| Crystal | Functional | Remark | Result |
|---|---|---|---|
| PtTe2 contact to monolayer ZrSe2 | r2SCAN+rVV10 | - | unrelaxed separation energy per unit area 0.283 J/m^2; vertical separation d_z at the interface 3.38 Å; contact work function 4.41 eV; vacuum level change (sheet-covered minus bare surface) 0.752 eV |
| Fm-3m BaO(100) on I-43m Ca4Al6O13(100) | r2SCAN+rVV10 | - | work of separation 1.29 J/m^2; shortest nearest-neighbour distance across the interface 1.76 Å; interface dipole Δ -0.447 eV |
| Ta3Co electrode on ZrO2 | r2SCAN with HSE06 band edges | a learned potential made the glass; doubtful | Φ_Bp 3.90 eV |
| HfSi2/BP(001) stack | DFT-r2SCAN | - | interfacial energy σ 1.16 J/m^2 |